Computed values

tetragonal intermetallic Au₂Ag₂SnBi (space group I4mm, No. 107) was studied in DFT-LDA, where its mean density of states in a window of roughly ±0.4 eV centred on EF equals 0.342 states/eV per atom.